Simulation summary

| Compound | Symmetry | Case | Functional | Remark | Electron work function [eV] | lab value |
|---|---|---|---|---|---|---|
| (100) YRh₂Ga₂ surface | P4/nmm | 8.4 Å slab | r2SCAN+SOC | - | 4.0 | - |
| (100) YTiGe surface | I4/mmm | 4.0 Å slab | r2SCAN+rVV10 | - | 3.4 | - |
| (100) Zr₆B₂CS₃ surface | C2/m | 22.5 Å slab | GGA-PBEsol | - | 3.7 | - |
| Sn₂S₃Te | Pmc2₁ | nanosheet, 2-layer slab | r2SCAN+D3(BJ) | doubtful | 5.9 | - |
| LaPtBN | P4/nmm | (100) surface, 9.5 Å film | rMS-RPBEl | - | 2.9 | - |
| Pt₃TeS₄Se | - | I incorporated on the S sublattice (site 1 of 2) in a sheet, 1-in-16 replacement | optB86b-vdW | doubtful | 4.4 | - |
| (100) Ti₆IrCo surface | I4/mmm | 10.6 Å slab | r²SCAN | doubtful | 4.1 | - |
| Zr4Zn2S | C2/m | (100) surface, 8.9 Å film | vdW-DF3-opt2 | - | 3.9 | - |
| (110) AgInBi surface | F4̄3m | 7.2 Å slab | GGA-PBEsol | - | 4.4 | - |
| (101̄0) Fe₅Sn surface | P3̄m1 | 7.1 Å slab | r²SCAN | - | 4.0 | - |
| (010) Ca₄AuSnN₂ surface | Amm2 | 3.5 Å slab | HSEsol | doubtful: the cells may differ in a second way, such as a distortion that only some of them made, so their differences needn't come from the stated change | 2.8 | - |
| (111) L12 ZrAl₃ surface | Pm3̄m | 4.7 Å slab | LDA | - | 4.4 | ZrAl3 (phase not stated): work function 3.31 eV (1400 K, approximate) |
| (100) HfPt₇ surface | I4/mmm | 5.9 Å slab | r2SCAN+SOC | - | 5.2 | - |
| SrMgGa4 | - | (10-10) film, about 12 Å thick (on the ordered crystal's own axes) | r²SCAN | - | 4.3 | - |
| (100) PdIn surface | C2/m | 6.6 Å slab | HSE | - | 4.2 | - |
| VPd2Ag | P4/mmm | (110) surface, 9.8 Å film | r²SCAN | - | 4.5 | - |
| Ni2AgSn | - | (100) film, about 9 Å thick ({0001} on the underlying hexagonal axes), with Sb for the outermost Sn | r²SCAN | - | 4.5 | - |
| (100) Ti₃Sn₂N₅ surface | C2/m | 5.0 Å slab | r²SCAN | - | 3.8 | - |
| Ti2MoNi | P4/mmm | (110) surface, 4.4 Å film | optB88-vdW | - | 3.9 | - |
| (101) AuAgIn₄ surface | P4/mmm | 15.1 Å slab | OFR2 | - | 4.0 | - |
| MgYAuAg | F-43m | (110) surface, 4.9 Å film | r²SCAN | - | 3.3 | - |
| Mg5TiIr6 | Immm | (001) surface, 13.0 Å film | HISS | - | 4.1 | - |
| (110) Rh₈Pt surface | I4/mmm | 11.4 Å slab | r2SCAN+SOC | - | 5.1 | - |
| (001) MgTi₄O₈ surface | F4̄3m | 4.2 Å slab | HSE | - | 2.9 | - |
| YZr2N3 | P-3m1 | (10-10) surface, 14.2 Å film | BEEF-vdW | - | 4.1 | - |
| (001) AuCu₂ surface | I4₁/amd | 11.5 Å slab | r²SCAN | - | 4.8 | - |
| (101) La₂Pt₂Au surface | P4/mbm | 12.1 Å slab | r²SCAN | - | 2.7 | - |
| (100) YZnGa₃ surface | I4mm | 6.2 Å slab | r²SCAN | - | 4.3 | - |
| (110) NiSnSb surface | Pmn2₁ | 8.7 Å slab | GGA-PBEsol | - | 4.4 | - |
| orthorhombic NiGe | Pnma | (010) surface, 3.4 Å film | r²SCAN | - | 5.0 | - |
| SrYAu2Zn2 | P-3m1 | (11-20) surface, 6.8 Å film | vdW-DF2 | - | 3.7 | - |
| (110) FeCo₅ surface | P4/mmm | 3.5 Å slab | PBEsol+SOC | - | 4.7 | - |